First-principles data

[r2SCAN molecular dynamics] clean (100) surface of silicon with buckled dimers in a p(2×2) arrangement, one impact of a neutral 25 eV H atom, perpendicular impact on a slab at 0 K, lateral offsets of 1.79 Å from an uppermost Si and 0.84 Å from Si lying 1.4 Å below the top, depth positive below the highest host atom (remark: the pseudopotentials make the closest collision's repulsion too low; one trajectory, not a mean): increase in potential energy at t = 5.6 fs = 4.46 eV, increase in potential energy at t = 6.6 fs = -0.28 eV, increase in potential energy at t = 19.1 fs = -0.35 eV, increase in potential energy at t = 32.2 fs = 1.53 eV, increase in potential energy at t = 35.6 fs = 20.61 eV, increase in potential energy at t = 45.7 fs = 5.61 eV